| Formula | System | Method | d_mean(Ge–O_alc) [Å] | Mean Ge–O_carboxyl distance [Å] | Average germanium–hydroxide bond distance [Å] | Number of solute–H···OH₂ hydrogen bonds to the outer waters | Hydrogen-bond number NHB (donor: outer waters, acceptor: solute) |
|---|---|---|---|---|---|---|---|
| [Ge(C2H2O3)(OH)4]²⁻ in aqueous solution | octahedral, singlet, ligand bound by 1 alcohol O and 1 carboxyl O; ligand, in any protonation state: glycolate | B3LYP-D4/C-PCM with 12 explicit outer waters | 1.927 | 2.050 | 1.885 | 4 | 11 |